First-principles data

[DFT-PBEsol] K2NbCl2Br4 (space group #12), (001) slab, 5.9 Å thick: DOS within ~0.2 eV of EF = 1.079 states/eV per atom
[EV93] TiVMo2N4 (space group P3m1), (11-20) surface, 5.6 Å film: DOS within ~0.2 eV of EF = 0.668 states/eV per atom
[DFT-PBEsol] Pd7Cu4Ga (space group #164), (10-10) slab, 7.3 Å thick (remark: doubtful): DOS within ~0.2 eV of EF = 0.621 states/eV per atom
[hybrid DFT (HSE06)] La8AuZn2 (space group C2/m), (110) surface, 10.0 Å film: DOS within ~0.2 eV of EF = 0.988 states/eV per atom
[r2SCAN+rVV10] TiCo (space group Cmcm), (001) surface, 7.9 Å film: DOS within ~0.2 eV of EF = 0.803 states/eV per atom
[optB88-vdW] Ba3Sr3Mg2 (space group Immm): DOS within ~0.2 eV of EF = 0.979 states/eV per atom
[r2SCAN+SOC] La2Pd4P3 (space group I-4m2), (100) surface, 8.3 Å film: DOS within ~0.2 eV of EF = 0.501 states/eV per atom
[hybrid DFT (HSE06)] Ti3GaO (space group #63), (110) slab, 5.9 Å thick: DOS within ~0.2 eV of EF = 0.494 states/eV per atom
[HISS] Mg5Pt3 (space group #140), (101) slab, 9.4 Å thick (remark: doubtful): DOS within ~0.2 eV of EF = 0.338 states/eV per atom
[DFT-PBEsol] Y3Pd2Ga3Ge (space group #189), (10-10) slab, 12.7 Å thick: DOS within ~0.2 eV of EF = 0.492 states/eV per atom
[HISS] Fe3Co2Ni (space group #156) (remark: not the ground state; doubtful: the cells may be in different spin or electronic states, so their differences needn't come from the stated change): DOS within ~0.2 eV of EF = 0.302 states/eV per atom, spin polarization near the Fermi level = -38.30 %
[DFT (r2SCAN)] perovskite calcium ruthenium trioxide, (001) slab, 10.6 Å thick: DOS within ~0.2 eV of EF = 0.213 states/eV per atom, spin polarization near the Fermi level = -99.66 %
[DFT (r2SCAN)] FrCuAs (space group #12): DOS within ~0.2 eV of EF = 0.624 states/eV per atom
[HISS] LiNi2Si (space group Fm-3m), (110) surface, 5.8 Å film: DOS within ~0.2 eV of EF = 0.321 states/eV per atom
[v2-sregTM] LuNiAl2 (space group #63): DOS within ~0.2 eV of EF = 0.405 states/eV per atom
[DFT (LDA)] Heusler TiCo2Al, (110) slab, 8.1 Å thick: DOS within ~0.2 eV of EF = 0.807 states/eV per atom, largest on-site spin moment = 0.000 μ_B
[hybrid DFT (HSE06)] ZrB2 (zirconium boride), thin film exposing the (10-11) face, approximately 13 Å thick, with Ta on the outermost Zr sites: DOS within ~0.2 eV of EF = 0.120 states/eV per atom
[DFT-PBEsol] KGa (space group #62) (remark: doubtful): DOS within ~0.2 eV of EF = 0.186 states/eV per atom
[DFT (r2SCAN)] NbWGe2Si2 (space group #12), (100) slab, 12.2 Å thick: DOS within ~0.2 eV of EF = 0.494 states/eV per atom
[hybrid DFT (HSE06)] TaPt2 (space group #62), (001) slab, 4.3 Å thick: DOS within ~0.2 eV of EF = 0.335 states/eV per atom
[optB86b-vdW] Ag2TeS (space group #36): DOS within ~0.2 eV of EF = 0.147 states/eV per atom
[DFT (r2SCAN)] SrIn5 (space group #191), (10-10) slab, 9.0 Å thick: DOS within ~0.2 eV of EF = 0.426 states/eV per atom
[DFT (r2SCAN)] TaFe4Al3 (space group #123): DOS within ~0.2 eV of EF = 0.615 states/eV per atom, spin polarization near the Fermi level = -29.68 %, largest on-site spin moment = 2.032 μ_B
[r2SCAN+SOC] rock salt neptunium monotelluride: DOS within ~0.2 eV of EF = 2.149 states/eV per atom, largest on-site spin moment = 3.937 μ_B, largest orbital moment magnitude on any atom = 1.794 μ_B
[DFT (r2SCAN)] VCr4Al, (101) film, about 8 Å thick, with W for the outermost Cr (remark: doubtful: the cells may be in different spin or electronic states, so their differences needn't come from the stated change): DOS within ~0.2 eV of EF = 0.783 states/eV per atom
[r2SCAN+rVV10] La5Ag4Cu (space group #123): DOS within ~0.2 eV of EF = 0.886 states/eV per atom
[BEEF-vdW] YCoAl2, thin film exposing the (001) face, film thickness ~14 Å: DOS within ~0.2 eV of EF = 0.649 states/eV per atom
[DFT-PBEsol] Ta2Ti3C5 (space group #71), (010) slab, 8.7 Å thick: DOS within ~0.2 eV of EF = 0.220 states/eV per atom
[DFT (LDA)] PdAuIn4 (space group #123), (101) slab, 14.9 Å thick: DOS within ~0.2 eV of EF = 0.435 states/eV per atom
[hybrid DFT (HSE06)] Ag6Cu (space group #166): DOS within ~0.2 eV of EF = 0.235 states/eV per atom
[DFT (r2SCAN)] Mg3La3IrPd2 (space group #189): DOS within ~0.2 eV of EF = 0.648 states/eV per atom
[DFT-PBEsol] V3Mo3Sb2 (space group #155), (10-10) slab, 6.1 Å thick: DOS within ~0.2 eV of EF = 0.948 states/eV per atom